Computed values

PBEsol+D3(BJ) gives the (010) facet of orthorhombic cadmium mercury sulfide (CdHgS₂) (space group Pmc2₁, orthorhombic) (14.3-Å-thick slab) an electron affinity χ of 5.12 eV. HSE06 predicts that hexagonal zirconium titanium cobalt selenide (Zr₃Ti₃CoSe₂) (space group P6̄2m, hexagonal) has a C33 of 249.6 GPa, a C44 of 107.5 GPa and a Hill-averaged Poisson ratio of 0.250. r2SCAN predicts that AuIn2Sn2Sb (space group R-3m) has a mean atomic volume of 25.7 Å³/atom. optPBE-vdW gives the neutral point defect V(Rh) in rhombohedral La₂Rh₃Zn intermetallic (space group R3̄m, rhombohedral) (24-atom supercell, elemental reference states) an E_f of 1.84 eV.